First-principles data

Task: estimate the DFT-PBEsol result for a (001)-oriented film of CoIr<sub>3</sub>Ru (thickness: approx. 10 Å, indexing: ordered cell, substitution: Cu for outermost Ir).
Answer: N(E) within ~0.2 eV of E<sub>F</sub> 1.339 states/eV per atom, spin polarization near the Fermi level 3.23 % and max. atomic spin moment m<sub>s</sub> 1.449 μ_B

Task: estimate the HSEsol result for a (110)-oriented film of MgCa<sub>2</sub>Ba (thickness: approx. 12 Å, indexing: ordered cell, substitution: Li for outermost Ca) (remark: doubtful).
Answer: N(E) within ~0.2 eV of E<sub>F</sub> 0.685 states/eV per atom

Q: What does HSEsol give for selenium in Cmcm?
A: The N(E) within ~0.2 eV of E<sub>F</sub> is 0.195 states/eV per atom.

Q: What does DFT (r2SCAN) give for Cu<sub>6</sub>NiCo in R3m?
A: The N(E) within ~0.2 eV of E<sub>F</sub> is 0.503 states/eV per atom, the spin polarization near the Fermi level is -42.85 % and the max. atomic spin moment m<sub>s</sub> is 1.982 μ_B.

Q: What does r2SCAN+SOC give for the (101) facet of Ga<sub>4</sub>Ti<sub>2</sub>Sc in I4/mmm (thickness t = 8.3 Å)?
A: The N(E) within ~0.2 eV of E<sub>F</sub> is 0.875 states/eV per atom.

Task: estimate the DFT-PBEsol result for the (10-11) surface of Ta2MoN3 in P-62m (9.7 Å film).
Answer: N(E) within ~0.2 eV of E<sub>F</sub> 0.360 states/eV per atom

Q: What does DFT (r2SCAN) give for the (10-10) facet of SnAu<sub>2</sub>Sb in R-3m (thickness t = 11.7 Å) (remark: doubtful)?
A: The N(E) within ~0.2 eV of E<sub>F</sub> is 0.370 states/eV per atom.

Q: What does DFT (r2SCAN) give for the (100) facet of Y<sub>4</sub>SiSe<sub>3</sub> in I4/mmm (thickness t = 8.6 Å) (remark: doubtful)?
A: The N(E) within ~0.2 eV of E<sub>F</sub> is 0.314 states/eV per atom.